Computed values

CoMoSi [Pnma] / DFT-PBEsol / ρ 8.26 g cm⁻³ / energy relative to competing phases 21 meV per atom / DOS at EF 0.74 per eV per atom
ZnCdHf₄ [Cmmm] / DFT-r2SCAN / ρ 11.96 g cm⁻³ / energy relative to competing phases 25 meV per atom / E_coh 4.79 eV atom⁻¹ / DOS at EF 0.73 per eV per atom
CuEuTeF [P4/nmm] / DFT-r2SCAN / ρ 7.43 g cm⁻³ / E_coh 4.36 eV atom⁻¹
TiGeO4 [Cmmm] / r2SCAN+rVV10 / ρ 5.20 g cm⁻³ / energy relative to competing phases 13 meV per atom / E_coh 6.02 eV atom⁻¹
TiBi₂O₅ [Cmc2₁] / r2SCAN+rVV10 / ρ 7.54 g cm⁻³ / energy relative to competing phases 32 meV per atom / E_coh 5.15 eV atom⁻¹
NiW₂P₃ [C2/m] / DFT-r2SCAN / ρ 10.26 g cm⁻³ / energy relative to competing phases 45 meV per atom / E_coh 5.56 eV atom⁻¹ / DOS at EF 0.37 per eV per atom
AgIn5Se8 [P-42m] / r2SCAN+rVV10 / ρ 5.50 g cm⁻³ / energy relative to competing phases 5 meV per atom / E_coh 3.33 eV atom⁻¹
Cu₂Y [Imma] / DFT-r2SCAN / ρ 6.77 g cm⁻³ / energy relative to competing phases -17 meV per atom / E_coh 4.22 eV atom⁻¹ / DOS at EF 0.60 per eV per atom
CdPdLa [P6̄2m] / DFT-r2SCAN / ρ 8.28 g cm⁻³ / energy relative to competing phases -2 meV per atom / E_coh 3.76 eV atom⁻¹ / DOS at EF 0.70 per eV per atom
Au₄Pd₇Mg [P1̄] / DFT-r2SCAN / ρ 13.59 g cm⁻³ / energy relative to competing phases 5 meV per atom / E_coh 3.90 eV atom⁻¹ / DOS at EF 0.49 per eV per atom
Tl₂Mg₄La [Pnnm], spin-paired calculation / DFT-r2SCAN / ρ 6.07 g cm⁻³ / E_coh 2.39 eV atom⁻¹ / DOS at EF 0.294 per eV per atom
HfTa3C4 [R-3m] / DFT-r2SCAN / ρ 14.00 g cm⁻³ / energy relative to competing phases 2 meV per atom / E_coh 8.38 eV atom⁻¹ / DOS at EF 0.27 per eV per atom